Crystal  Case  Method  Remark  Result
C on Si's site near the interface of nitrided SiO2 on the polar faces of 4H-SiC  in amorphous SiO2, 1.9 Å from interface 2 (nitrided SiO2 on C-face 4H-SiC(000-1)), site bonded to 4 O  HSE06 hybrid DFT  one site in one model; this method missed its lab check  (+1/0) charge transition level above the VBM of amorphous SiO2 2.84 eV; conduction band minimum of amorphous SiO2 minus the (+1/0) charge transition level 4.64 eV
regular Si-Si bond near the SiO2/Si0.5Ge0.5(001) interface with Si0.5Ge0.5 strained to Si  1.5 Å into the Si0.5Ge0.5 from interface 1, at a site bonded to 1 Ge + 1 O + 2 Si  HSE06 hybrid DFT  one site in one model; one charge is only metastable; this method missed its lab check  (0/-1) charge transition level above the VBM of amorphous SiO2 4.85 eV; conduction band minimum of amorphous SiO2 minus the (0/-1) charge transition level 2.62 eV
near-interface Ge dangling bond backed by three Ge, SiO2 on Ge(001)  in the germanium, 1.0 Å away from interface 2  HSE06 hybrid DFT  one site in one model; one charge is only metastable; this method failed its lab check on Si and SiC  (0/-1) charge transition level above the VBM of amorphous SiO2 3.69 eV; conduction band minimum of amorphous SiO2 minus the (0/-1) charge transition level 3.78 eV
H interstitial (H_i) near the interface, o-HfO2(100) on a-SiO2  4.0 Å into orthorhombic HfO2 from interface 2, bonded to 1 O in charge state +1 and to 3 Hf in charge state -2  HSE06 hybrid DFT  one site in one model; a metastable level; the H stays a proton, with its electrons on the stack's own atoms; this method missed its lab check  (0/-1) charge transition level above the VBM of amorphous SiO2 2.75 eV; conduction band minimum of amorphous SiO2 minus the (0/-1) charge transition level 4.72 eV
O interstitial (O_i) near the interface, o-Hf0.5Zr0.5O2(100) on a-SiO2  d = 1.2 Å into a-SiO2 (interface 1), coordination 1 O + 1 Si for charge +2 and 1 Hf + 1 Si for charge -2  HSE06 hybrid DFT  one site in one model; includes a wider rearrangement of the stack; the defect moves or rebonds away from this site; its depth differs with its charge; this method missed its lab check  (+1/0) charge transition level above the VBM of amorphous SiO2 2.32 eV; conduction band minimum of amorphous SiO2 minus the (+1/0) charge transition level 5.15 eV
an O vacancy near the interface of amorphous ZrO2 on amorphous SiO2  0.6 Å into the amorphous ZrO2 from interface 2, at a site bonded to 1 Si + 2 Zr  HSE06 hybrid DFT  one site in one model; the glass itself may hold the carrier; includes a wider rearrangement of the stack; not converged with the cell's size; this method missed its lab check  (-1/-2) charge transition level above the VBM of amorphous SiO2 5.42 eV; conduction band minimum of amorphous SiO2 minus the (-1/-2) charge transition level 2.06 eV